Crystal	Symmetry	System	experimental value	Functional	Remark	γ_surf [J/m²]
beta1-NiZn(1 1 0)	-	7.5-Å-thick slab	-	SevenNet-0 (machine-learned potential)	-	1.41
tetragonal H2Hf(1 0 0)	-	6.9-Å-thick slab	-	GGA-PBEsol	-	2.11
Al2Ga3N6Sc(10-10)	P31m	14.6-Å-thick slab	-	GGA-PBEsol	doubtful: it includes the strain energy of another functional's geometry	2.09
alpha-Pt2Si(1 0 0)	-	3.9-Å-thick slab	-	MACE-MPA-0 (machine-learned potential)	doubtful	1.34
β-N4Si3(0001)	-	4.4-Å-thick slab	N4Si3 (phase not stated): mean surface energy = 1.8 J/m² (powder, clean, not oxidised)	PBEsol+D3(BJ)	doubtful: it includes the strain energy of another functional's geometry	3.37
ordered W0.5Mo0.5(0 1 0)	Imma	8.9-Å-thick slab	-	GGA-PBE	doubtful: it includes the strain energy of another functional's geometry	3.10
AlCdInO4(11-20)	R3m	8.4-Å-thick slab	-	PW91	doubtful: it includes the strain energy of another functional's geometry	0.90
IrRu(10-11)	R-3m	9.4-Å-thick slab	-	GGA-PBE	-	2.74
AgCo(10-10)	R-3m	6.2-Å-thick slab	-	PET-OMat-S (machine-learned potential)	-	0.95
O3SnZn(1 0 0)	C2/m	12.6-Å-thick slab	-	GGA-PBE	-	0.59
Al3CuPtTi(0 1 0)	Amm2	5.5-Å-thick slab	-	r2SCAN meta-GGA	doubtful: it includes the strain energy of another functional's geometry	1.89
GaInAsSb	R3m	(11-20) surface, 8.6 Å film	-	GGA-PBE	doubtful: it includes the strain energy of another functional's geometry	0.43